Formula, Symmetry, Case, Theory, Remark, Result
clean (110) surface of molybdenum, -, "reaction Mo(PhEt)2 → Mo(PhEt)* + PhEt* (Mo(PhEt)2 = bis(ethylbenzene)molybdenum), surface cell area 1.12 nm²", r²SCAN+rVV10, this method missed its lab check on barriers; a higher saddle may lie on the way; a structure isn't fully relaxed; crowded by its periodic images; the saddle may be that of another motion, energy of the transition state with respect to the separated reactants -3.26 eV
tetragonal (P42/nmc) ZrO2 with Y on 3.12% of the cation sites and Ta on 3.12% of the cation sites, -, "stress-free, one quasi-random Zr30YTaO64 cell", DFT-LDA, the same calculation in r2SCAN+rVV10 missed its lab check; functionals disagree widely, "εr^S (static, mean) 42.0; minimum principal value of the static relative permittivity tensor at fixed strain 21.3; intermediate principal static dielectric constant (strain-clamped) 49.7; largest eigenvalue of the static dielectric tensor at fixed strain 54.9"
"freestanding Hf0.5Zr0.5O2 membrane with (001) faces and 6 cation layers, derived from the polar oIII polymorph (Pca2_1)", -, "polar axis c, Hf and Zr in alternate planes, 1×2 cell, with 2 × (OH⁻ added on the positive face and H⁺ added on the negative face), doped with 2 Gd for Hf and 1 O vacancy per 53 Å² cell, dopants in the outermost cation layer at the polarization's positive face", r²SCAN on r²SCAN+rVV10 geometries, not checked against measurements; includes a lasting rearrangement of the host; sensitive to the arrangement of H, change in vacuum-level offset upon doping (positive-polarization face minus negative-polarization face) 0.02 eV
diamond cubic Si, Fd-3m, "interstitial Sc, charge +2, spin 1/2, about C3v symmetry, nucleus: Si with 4 Si at 2.33 to 2.35 Å, 4.82 Å from the atom with the most spin", PBEsol on HSE06 geometries, -, net unpaired spin inside the atomic Voronoi polyhedron 0.004 electrons
an O vacancy in amorphous In-Ga oxide (In:Ga = 1:1), -, "Fermi level at the conduction band minimum, against ½O2", HSE06 (relaxed in HSE06), a learned potential made the glass; not checked against measurements, "std. dev. over samples of E_f at the most stable site, charge +2 0.20 eV; std. dev. over samples of E_f at the most stable site, charge 0 0.21 eV"
transition state of the gas-phase protolysis Rh(acac)3 + HCl → Rh(acac)2Cl + Hacac, -, "singlet path; Hacac: acetylacetone (enol), acac: acetylacetonate", ωB97X-D3(BJ), -, breaking rhodium–oxygen bond distance 2.08 Å; breaking-bond Rh-O MBO 0.56; breaking hydrogen–chlorine bond distance 1.76 Å; breaking-bond H-Cl MBO 0.33; forming Rh–Cl bond length 3.08 Å; Mayer bond order (MBO) of the Rh–Cl bond being formed 0.30
Ca2Ag7, Cmcm, "r²SCAN meta-GGA geometry, axes labelled c, a, b from longest to shortest", LAK + Boltzmann transport with a constant mean free path, not checked against measurements, "[ρ(B) − ρ(0)]/ρ(0) (orbital, B ⊥ J, mean of three axes, Bλ = 100 T nm) 6.5 %; [ρ(B) − ρ(0)]/ρ(0) (orbital, B ⊥ J, mean of three axes, Bλ = 1000 T nm) 99 %; longitudinal orbital magnetoresistance Δρ/ρ at Bℓ = 100 T nm, averaged over three axes 3.1 %; longitudinal orbital magnetoresistance Δρ/ρ at Bℓ = 1000 T nm, averaged over three axes 40 %"
homogeneous gas reaction NbF5 + SiCl2 → Nb(SiCl2F)F4 (bond insertion), -, -, ωB97X-D3(BJ), -, partial charge on the product's niobium atom (Hirshfeld scheme) 0.96 e; partial charge on the product's silicon atom (Hirshfeld scheme) 0.27 e